Simulation summary

compound & symmetry & system & method & result \\
\hline
beta-Ga2O3 & C2/m & substitutional Ir on the Ga site, charge +1, spin 1/2, on the Ga site with 6 O at a mean 2.00 Å, about Cs symmetry, nucleus: Ga with 4 O at 1.82 to 1.91 Å, 3.36 Å from the atom with the most spin & DD-PBE0 on HSE06 geometries & quadrupole coupling eQVzz/h of ⁶⁹Ga 22.3 MHz; net spin on the atom (in its Voronoi cell) 0.004 electrons \\
wurtzite GaN & P63mc & Mg on Ga's site next to interstitial F, charge -1, spin 1/2, about Cs symmetry, nucleus: Ga with 4 N at 1.89 to 1.96 Å, 1.89 Å from the atom with the most spin & HSE06 & quadrupole coupling eQVzz/h of ⁶⁹Ga 18.8 MHz; field-gradient asymmetry η 0.29; net spin on the atom (in its Voronoi cell) -0.002 electrons; net s spin on the atom (in its PAW sphere) -0.006 electrons; net p spin on the atom (in its PAW sphere) -0.009 electrons; net d spin on the atom (in its PAW sphere) 0.011 electrons \\